scalar-relativistic r2SCAN predicts that an isolated neutral Ca–Pd atom pair (lowest electronic state found) has a HOMO energy at 0.25 Å of -8.04 eV, a HOMO energy at 0.3 Å of -7.67 eV, a HOMO energy at 0.35 Å of -6.40 eV, a HOMO energy at 0.4 Å of -5.27 eV, a HOMO energy at 0.45 Å of -2.43 eV and a HOMO energy at 0.5 Å of -2.35 eV. PBE0-D4//rev-vdW-DF2 gives the sublimation 1/2 Al2(C5H9O2)2(Et)4(s) → AlC9H19O2(g) (C5H9O2 has SMILES [O-]CC1CCCO1) (molecular crystal, space group P21/c, 4 formula units per primitive cell) (remark: the same calculation in rev-vdW-DF2 missed its lab check on differences between like compounds) a static sublimation energy without vibrational contributions of 144.4 kJ mol⁻¹ and a ΔH_subl at 298 K (est., static energy less 2RT) of 139.4 kJ mol⁻¹. DFT-r2SCAN predicts that O at a vacancy trap on the Al sublattice of hexagonal titanium aluminum carbide (Ti2AlC) in P6_3/mmc, no. 194 (O next to 3 Ti, including the vacancy's formation, O taken from H2O with release of H2, removed Al referred to the pure element) (remark: not checked against measurements) has a solution energy without ZPE correction of 0.96 eV and a zero-point-corrected energy of solution ΔE_sol of 0.73 eV. DFT-r2SCAN predicts that a Ga atom (bonded to 4 O; 2.95 Å from the defect) at an O vacancy holding one H (charge -1; as H on metal; the missing O was bonded to 3 Ga; nearest metals Ga at 1.7 Å, Ga at 1.8 Å, Ga at 2.5 Å, Ga at 3.0 Å and Ga at 3.7 Å) in amorphous Ga2O3 (remark: such values missed their lab check; a learned potential made the glass; metals trap two of the electrons, and in HSE06 such forms are almost never as stable as charge +1) has a ⁷¹Ga C_Q of 33.0 MHz and an asymmetry parameter η of the electric field gradient tensor of 0.87. r2SCAN+rVV10 predicts that the band of the rock of CH2 bonded to C and N (mixed with the rock of CH3 bonded to C; rock of CH3 bonded to N; the higher in wavenumber of 2 such; 2 modes per cell) at the reacting site before the step O-H* + O-Hf(NEtMe)3* → (O)2Hf(NEtMe)2* + HNEtMe (earlier: Hf(NEtMe)4 binds at O-H and loses NEtMe as HNEtMe) on amorphous SiO2 with 4.1 OH/nm² (1.5 nm² cell) (remark: not checked against measurements; one small patch, and a learned potential made the glass) has an infrared intensity per cell for polarization perpendicular to the surface of 9.4 km/mol. r2SCAN+rVV10 predicts that o-Hf0.5Zr0.5O2 (Pca2₁, polar) ((111) film at -2% biaxial strain, one quasi-random Hf16Zr16O64 cell, single domain, axis 1 the long one and 3 along the polarization as counted from fluorite) (remark: not checked against measurements) has a piezoelectric constant e33 of -1.94 C/m2, a piezoelectric constant e31 of -1.23 C/m2, a piezoelectric constant e32 of -1.75 C/m2, a piezoelectric constant e15 of -0.15 C/m2 and a piezoelectric constant e24 of 0.72 C/m2. DFT-r2SCAN gives a Zn atom (neighbours O at 1.92, 1.95, 2.15 and 2.24 Å; H at 1.91 Å; nearest metal In at 2.76 Å; 1.9 Å from the defect) at an O vacancy holding one H (charge +1; as H on metal; the missing O was bonded to 3 In and 1 Zn; nearest metals Zn at 1.9 Å, In at 2.1 Å, In at 2.2 Å, In at 2.4 Å and In at 3.6 Å) in amorphous In-Ga-Zn-O (In:Ga:Zn = 4:1:1) (remark: such values missed their lab check; a learned potential made the glass) a ⁶⁷Zn NMR quadrupolar coupling parameter C_Q of 32.7 MHz and an asymmetry parameter η of the electric field gradient tensor of 0.62. ωB97M-V//r2SCAN+rVV10 predicts that the reaction O-H* + (O)2HfCl2* → (O)3HfCl* + HCl (later ligand exchange; following O-H* + HfCl4 → O-HfCl3* + HCl and then O-H* + O-HfCl3* → (O)2HfCl2* + HCl; the grafted Hf is bonded to two O and two OH of the surface) on α-phase Al2O3(0001) surface after hydroxylation, with an areal density of bridging OH of 15.3 nm⁻² (1.37 nm² cell) (remark: r2SCAN+rVV10 missed its lab check on barriers; no saddle was found) has a ΔE‡ of 1.34 eV and a ΔE‡_overall, largest rise from any state to a subsequent one, desorption step included of 1.34 eV.